Pt3 S2 Se3 Te1, ultrathin sheet by HSE (remark: doubtful: it includes the strain energy of another functional's geometry) → enthalpy of mixing from the two-dimensional end members Pt3S2Se4 and Pt3S2Te4 of the same structure type 6.485 meV per atom